compound  space group  case  functional  remark  density of states within about 0.2 eV of the Fermi level [states/eV per atom]
Au2Al2C3  R3m  at 1.5 GPa  PBEsol  doubtful: the average over energy may be far from the value at the Fermi level itself, and can even change the other way  0.412
La2Sc4Sb2S  Cm  -  HSE06  -  0.648